First-principles data

* tetragonal ScHfGa₆ in #123: v2-sregTM density of electronic states g(E) within roughly 0.4 eV on either side of the Fermi level 0.325 states/eV per atom
* tetragonal ScAl₂Si in #119: HISS density of electronic states g(E) within roughly 0.2 eV on either side of the Fermi level 0.266 states/eV per atom, average band velocity magnitude at E_F 8.064 10⁵ m/s